compound, space group, system, method, formation energy [eV]
Ga3In4P2As5, "R3m, No. 160", "neutral vacant indium site (site 3 of 4), 42-atom host supercell, chemical potentials taken from the elemental phases", PET-OMat-S (machine-learned potential), 2.49